PBE run on cubic SrTiO3 (Pm-3m), -0.8% biaxial strain in the (001) plane finished: calculated band gap = 1.8 eV; vs measured: unstrained SrTiO3 (Pm-3m): band gap 3.2 eV (298 K)